Computed values

[MACE-MPA-0 (machine-learned potential)] Ti2NbSb in P4/mmm: lowest optical phonon at the zone centre (negative if imaginary) = 110.6 cm⁻¹